compound & symmetry & system & functional & remark & result & experiment \\
\hline
Ti4Pt4Ge3Si & Amm2, #38 & neutral v_{Ge} (site 2 of 2), 24-atom supercell, referenced to the pure elements & PET-OMat-S (machine-learned potential) & - & formation enthalpy 3.46 eV & - \\
Cu2Al3 & R-3m, #166 & (10-11)-oriented surface, 7.3 Å thick & r²SCAN+D3(BJ) & - & work function Φ 4.26 eV & - \\
SnGe2SeTe2 & P3m1, #156 & neutral Te_{i}, 24-atom supercell, referenced to the pure elements & GGA-PBEsol & - & formation enthalpy 2.59 eV & - \\
SbBiSeTe2 & R3m, #160 & 2D slab, thickness of 3 layers & HSE06@PBE & doubtful & CBM depth below vacuum 4.33 eV & - \\
delafossite CuInO2 & - & (11-20)-oriented surface, 6.7 Å thick & MACE-MPA-0+D3(BJ) (machine-learned potential) & - & E_surf 1.10 J m⁻² & - \\
CoAl3 & R-3m & - & GGA-PBEsol & - & calculated bandgap 0.00 eV & - \\
Al2AsSb & R3m, #160 & neutral v_{Sb}, supercell of 28 atoms & mBJ & doubtful & net spin magnetization integrated over the cell 0.008 μ_B; maximum site-projected spin moment 0.000 μ_B & - \\
KH3F4 & R-3c, #167 & neutral v_{F} (next to 1 H), supercell of 32 atoms & PW91 & - & net spin magnetization integrated over the cell 1 μ_B; maximum site-projected spin moment 0.818 μ_B & - \\
θ-Al2Cu & I4/mcm & (101) surface, 7.5 Å film & EAM (force field) & - & E_surf 1.22 J m⁻² & - \\
Mg5ZnO6 & C2/m, #12 & neutral v_{Mg} (site 3 of 3), 24-atom supercell, referenced to the pure elements & GGA-PBE & - & formation enthalpy 7.91 eV & - \\
GaSb & - & - & r²SCAN+D4 & - & calculated minimum direct band gap 0.516 eV & band gap 0.7 eV (cubic, 300 K) \\
β-CoAl & - & (110)-oriented surface, 10.0 Å thick & GGA-PBE & - & E_surf 2.28 J m⁻² & - \\
CdZnTe2 & R3m, #160 & (11-20)-oriented surface, 4.4 Å thick & PBE0@PBE & - & ionisation energy 6.24 eV & - \\
MgCdHg2Br8 & - & 2D slab & GGA-PBEsol & - & CBM depth below vacuum 4.91 eV & - \\
TlSe & P6_3/mmc, #194 & (10-10)-oriented surface, 4.5 Å thick & PBE+D3(BJ) & doubtful & density of electronic states g(E) within roughly 0.2 eV on either side of the Fermi level 0.592 states/eV per atom & - \\
KInTe2 & I4/mcm & - & mBJ & - & calculated largest gap near E_F 1.654 eV; calculated energy gap between occupied and unoccupied states 1.654 eV & - \\
Co2NiAl3 & P-3m1, #164 & neutral v_{Ni}, supercell of 36 atoms & r²SCAN+rVV10 & doubtful & net spin magnetization integrated over the cell 8.732 μ_B & - \\
VGeO4 & Cmmm, #65 & (010)-oriented surface, 6.4 Å thick & GGA-PBE & - & net magnetic moment μ 0.17 μB/atom & - \\
D03 Fe3Si & - & (110)-oriented surface, 7.8 Å thick & BLYP & - & density of electronic states g(E) within roughly 0.2 eV on either side of the Fermi level 0.879 states/eV per atom; spin polarization P close to the Fermi level -33.41 %; maximum site-projected spin moment 2.599 μ_B & - \\
Mg3CdO4 & Pm-3m & - & CHGNet 0.3.0 (machine-learned potential) & - & atomic volume 11.0 Å^3/atom & - \\
Zn2SSe & R3m, #160 & (11-20)-oriented surface, 5.8 Å thick & DFT-LDA & - & CBM depth below vacuum 3.79 eV & - \\
t-Te & - & (0001)-oriented surface, 6.0 Å thick & r²SCAN+rVV10 & - & CBM depth below vacuum 4.87 eV & Te (P3121): electron affinity 4.6 eV \\
In2AlAs3 & Imm2, #44 & (100)-oriented surface, 6.3 Å thick & GGA-PBEsol & - & CBM depth below vacuum 4.73 eV & - \\
InAlO3 & C2/m, #12 & - & GGA-PBEsol & - & atomic volume 10.9 Å^3/atom & - \\